DFT results

DFT-r2SCAN run on Ti2Co5AlB2 (space group P4/mbm) finished: magnetization = 0.16 T, spin polarisation at the Fermi level = 72 %
DFT-r2SCAN run on Y2MgRu5B2 (space group P4/mbm) finished: imaginary dielectric function ε2 (interband only) at 3 eV = 13, imaginary dielectric function ε2 (interband only) at 5 eV = 9.2
DFT-r2SCAN run on YSF (space group Pnma) finished: effective mass of electrons = 2.10 m₀
r2SCAN+rVV10 run on NaBeInBr4 (space group P21/m) finished: calculated band-gap energy = 3.48 eV
r2SCAN+U run on iron(III) hydrogen diphosphate (space group No. 14) finished: mean Bader atomic volume of iron = 7.6 Å³, mean Bader atomic volume of hydrogen = 1.7 Å³, mean Bader atomic volume of phosphorus = 2.8 Å³, mean Bader atomic volume of oxygen = 15.6 Å³
DFT-r2SCAN run on RbK2LaF6 (space group No. 146) finished: energy above the hull (EAH) = 63 meV/atom, cohesive energy = 4.68 eV atom⁻¹, mass density = 3.21 g/cm^3
r2SCAN+U run on Cu3Co(PO4)4 (space group No. 6) finished: minimum P–O interatomic distance = 1.50 Å, minimum Cu–O interatomic distance = 1.80 Å, minimum Co–O interatomic distance = 1.91 Å
DFT-r2SCAN run on MnNiPd2 (space group P4/mmm) finished: minimum Mn–Pd interatomic distance = 2.67 Å, minimum Ni–Pd interatomic distance = 2.67 Å
r2SCAN+rVV10 run on Y3Ag3TiSe8 (space group No. 166) finished: electron effective mass in the ab plane = 1.6 m₀, electron effective mass along [001] = 2.9 m₀
r2SCAN+rVV10 run on OsCl4F2 (space group No. 2) finished: mean Bader atomic volume of osmium = 11.6 Å³, mean Bader atomic volume of chlorine = 25.1 Å³, mean Bader atomic volume of fluorine = 14.2 Å³
r2SCAN+rVV10 run on Pm2TeS2 (space group No. 164) finished: effective mass of electrons = 0.57 m₀
r2SCAN+rVV10 run on La2TeI2 (space group No. 166) finished: imaginary dielectric function ε2 (interband only) at 3 eV = 1.2, imaginary dielectric function ε2 (interband only) at 5 eV = 7.1
DFT-r2SCAN run on Y3Ni4Zn4 (space group Immm) finished: number of 4d electrons per yttrium atom in filled states = 2.4, EF-referenced center of mass of the occupied Y 4d partial DOS = -2.40 eV, number of 3d electrons per nickel atom in filled states = 9.0, EF-referenced center of mass of the occupied Ni 3d partial DOS = -1.76 eV, number of 3d electrons per zinc atom in filled states = 9.9, EF-referenced center of mass of the occupied Zn 3d partial DOS = -7.33 eV
r2SCAN+rVV10 run on Sr2CaLaS4 (space group No. 10) finished: hyperbolic bandwidth = 0.00 eV, mean interband ε″ (800–2500 nm) = 0.58
DFT-r2SCAN run on Rb2Na(O2)4 (space group No. 12) finished: CIELAB lightness L* = 16, CIELAB a* (+ red, − green) = -2, CIELAB b* = -7, C* value in CIELAB color space = 7
DFT-r2SCAN run on BaCaMgSn2 (space group No. 119) finished: principal component of the electric field gradient at the tin site = -22.3 ×10²¹ V/m², EFG asymmetry (Sn) = 0.65
DFT-r2SCAN run on AuZn2 (space group I4/mmm) finished: density of states at the Fermi level with spin-orbit coupling = 0.25 per eV per atom
DFT-r2SCAN run on RaYb2F8 (space group C2/m) finished: Yb atomic magnetic moment μ(Yb) = 0.97 μB
DFT-r2SCAN run on Sm2O2Se (space group P-3m1) finished: number of 5d electrons per samarium atom in filled states = 1.4, band center ε_5d − E_VBM of occupied Sm states = -3.20 eV, number of 2p electrons per oxygen atom in filled states = 4.9, band center ε_2p − E_VBM of occupied O states = -3.06 eV, number of 4p electrons per selenium atom in filled states = 4.7, band center ε_4p − E_VBM of occupied Se states = -1.62 eV
r2SCAN+rVV10 run on C9H12N2O5 (space group No. 5) finished: formation energy per atom = -0.42 eV atom⁻¹
DFT-r2SCAN run on ZrZnAl (space group No. 194) finished: worst-axis ρ0λ = 30.5 ×10⁻¹⁶ Ω m²
DFT-HSE06 run on C16H14N2OS2 (space group No. 5) finished: calculated band-gap energy = 2.72 eV
DFT-HSE06 run on Ba3InBi3 (space group No. 64) finished: calculated smallest direct gap = 0.47 eV, calculated Eg (with SOC) = 0.00 eV
DFT-r2SCAN run on ZrCu2Ga2 (space group No. 139) (remark: metallic, and in good metals electrons carry most of the heat) finished: B/G = 2.56, vl = 5.08 km/s, transverse acoustic velocity = 2.58 km/s, Debye-averaged speed of sound = 2.89 km/s, Debye temperature θD = 346 K, minimal lattice thermal conductivity (k_min) = 0.92 W/(m·K)
DFT-r2SCAN run on HfZr3C3N (space group No. 160) finished: number of 2p electrons per nitrogen atom in filled states = 4.2, EF-referenced center of mass of the occupied N 2p partial DOS = -4.60 eV
DFT-r2SCAN run on Y3MgIn2 (space group No. 65) finished: hyperbolic bandwidth = 0.00 eV, mean interband ε″ (800–2500 nm) = 23
DFT-r2SCAN run on MgNi2In2 (space group No. 59) finished: mean atomic volume = 17.2 Å3/atom
DFT-r2SCAN run on Sc5Ir4Ag (space group No. 123) finished: R(450 nm) = 33 %, R(550 nm) = 52 %, R(633 nm) = 63 %, R(650 nm) = 64 %
DFT-r2SCAN run on RaMgF4 (space group No. 36) finished: mean atomic volume = 14.9 Å3/atom
r2SCAN+rVV10 run on Ba2FeTe3 (space group Pnma) finished: net magnetization = 0.00 Bohr magnetons per atom
DFT-r2SCAN run on Ru6SiP3 (space group No. 11) finished: number of 4d electrons per ruthenium atom in filled states = 7.4, EF-referenced center of mass of the occupied Ru 4d partial DOS = -2.80 eV, number of 3p electrons per silicon atom in filled states = 2.6, EF-referenced center of mass of the occupied Si 3p partial DOS = -4.42 eV, number of 3p electrons per phosphorus atom in filled states = 3.2, EF-referenced center of mass of the occupied P 3p partial DOS = -5.49 eV
DFT-r2SCAN run on FeRh5 (space group No. 12) finished: formation energy per atom = -0.06 eV atom⁻¹